Simulation summary

Crystal; Space group; System; Method; Remark; Result
CaB2C6; Amm2; -; r²SCAN, without spin-orbit coupling, over all directions; -; electron effective mass 0.23 m₀
Bi3InO6; R-3; -; evGW0; -; theoretical VBM–CBM gap 3.76 eV
Cd6FeO8; I4/mmm; -; r2SCAN meta-GGA; -; formation energy from the elements -1.26 eV atom⁻¹
CaSn(BO3)2; R-3; -; G0W0 with spin-orbit coupling; -; theoretical VBM–CBM gap 7.02 eV
perovskite HoVO3(121) surface; -; -; HSE06, as a correction to r²SCAN+rVV10; 4f levels left out; "IP_HSE06 5.24 eV; HSE06 electron affinity 2.88 eV"
MoPt2-type VPt2; Immm; (001) surface; r2SCAN meta-GGA; -; work function 5.10 eV
Ca11Mg(O2)6F12; P1; -; r2SCAN meta-GGA; -; "shear elastic modulus 40 GPa; Young's modulus (Y) 105 GPa"
MgCd7O8; P3m1; Cd vacancy; the study of a defect (r²SCAN, against HSE06's band edges); -; E_f(defect) at E_F = (E_V + E_C)/2 for the most favorable chemical potentials 4.19 eV